First-principles data

Zr2Pd9Zn in P4/mmm, substitutional tantalum impurity at the zirconium site, 1 in every 4 substituted
functional: r2SCAN+SOC
remark: doubtful: it includes the strain energy of another functional's geometry
ΔE_sub: 1.24 eV

MoCo2Ni in I-4m2, substitutional vanadium impurity at the molybdenum site, 1 in every 9 substituted
functional: DFT (PBEsol)
ΔE_sub: -0.59 eV

Ca2SnO4 (calcium orthostannate) in Pbam, substitutional arsenic impurity at the tin site, 1 in every 4 substituted
functional: DFT (PBEsol)
ΔE_sub: 2.48 eV

Sc6BSe5 in C2/m, substitutional sulfur impurity at the selenium site (site 3 of 3), 1 in every 15 substituted
functional: r2SCAN+rVV10
ΔE_sub: -0.55 eV

Ce2Fe12P7 in P-6, substitutional arsenic impurity at the phosphorus site (site 1 of 3), 1 in every 14 substituted
functional: PET-OMat-S (machine-learned potential)
ΔE_sub: 1.36 eV

Sc4N2Se3 in C2/m, substitutional germanium impurity at the nitrogen site, 1 in every 6 substituted
functional: r2SCAN meta-GGA
ΔE_sub: 4.78 eV

In7AlP2As6 in Pmm2, Sb substituting for P (next to 4 In), 1 in 4
functional: HSE06 hybrid DFT
remark: doubtful: it includes the strain energy of another functional's geometry
ΔE_sub: 0.54 eV

Mg2LaNbN4 in Pmn21, Ba substituting for La, 1 in 4
functional: DFT (PBEsol)
ΔE_sub: 3.04 eV

KFeTi2O6 in C2/c, substitutional sulfur impurity at the oxygen site (site 3 of 3), 1 in every 24 substituted
functional: DFT (PBEsol)
remark: not the ground state
ΔE_sub: 2.85 eV

MnGa4 in Im-3m, substitutional platinum impurity at the manganese site, 1 in every 8 substituted
functional: r2SCAN+rVV10
remark: doubtful
ΔE_sub: 0.63 eV

Pt2Si (diplatinum silicide) in I4/mmm, substitutional magnesium impurity at the silicon site, 1 in every 8 substituted
functional: PET-OMat-S (machine-learned potential)
ΔE_sub: 0.36 eV

Ta2AlC MAX phase in P6_3/mmc, substitutional iridium impurity at the tantalum site, 1 in every 16 substituted
functional: MACE-MPA-0 (machine-learned potential)
ΔE_sub: 1.76 eV